Calculated properties

free-standing (001) slab of antipolar orthorhombic (Pbca) ZrO2 with 6 cation layers, indices referred to a 10.1 × 5.3 × 5.1 Å cell, clean surfaces, 2 Al substituting for Zr and 1 O vacancy per 53 Å² surface cell, dopants in the second cation layer from the surface by r²SCAN+rVV10 (remark: not checked against measurements; includes a lasting rearrangement of the host) => dissolution energy of α-Al₂O₃ in the host, with monoclinic ZrO2 expelled 0.671 eV per Al, doping-induced change in the vacuum level difference (dopant-side surface minus opposite surface) 1.09 eV